PBEsol gives CoSi2(111) (Si-terminated)/WC-type TaN(0001) (N-terminated) CSL interface with Cl in place of Co (0.86 nm² of interface per solute atom, surface cell ratio 7:12, relative rotation 10.9°, residual TaN strain -2.2% / -2.2%) (remark: not checked against measurements; an idealized interface, with no sites tried inside the TaN; a lower structure may exist; the clean interface may be only metastable) an E_seg,min (from a substitutional site in bulk CoSi2, negative if bound) of -1.43 eV.
RPBE predicts that Mo occupying a Si site at the coincidence-site-lattice Σ5 (310)[001] symmetric tilt boundary in fluorite CoSi2 (1 solute atom per 0.89 nm²) (remark: not checked against measurements; the solute relaxes over 1 Å off that site) has an E_seg,min (from a substitutional site in bulk CoSi2, negative if bound) of -0.75 eV.
RPBE gives P substituting for Co at the coincidence interface of Si-terminated CoSi2(111) with N-terminated wurtzite AlN(000-1) (1.10 nm² of interface per solute atom, surface cell ratio 9:13, relative rotation 13.9°, residual AlN strain 0.7% / 0.7%) (remark: not checked against measurements; an idealized interface, with no sites tried inside the AlN) an E_seg,min (from a substitutional site in bulk CoSi2, negative if bound) of -0.45 eV.
r2SCAN gives Ta substituting for Si at the coincidence interface of Si-terminated CoSi2(111) with β-Si3N4(0001) (one solute atom per 0.49 nm², matched at 4:1 surface cells, rotated by 0°, Si3N4 strained by -1.2% and -1.2%) (remark: not checked against measurements; an idealized interface, with no sites tried inside the Si3N4; depends on the coverage, as the cell is narrow) an E_seg,min (from a substitutional site in bulk CoSi2, negative if bound) of -0.20 eV.
RPBE gives the Cu_Si substitutional defect at the coincidence-site-lattice interface of Si-terminated CoSi2(111) and Ru(0001) (Γ = 1/0.86 atoms/nm², 7:13 interface supercell, twisted by 5.2°, Ru lattice strained 2% and 2%) (remark: not checked against measurements; an idealized interface, with no sites tried inside the Ru) an E_seg,min (from a substitutional site in bulk CoSi2, negative if bound) of -0.41 eV.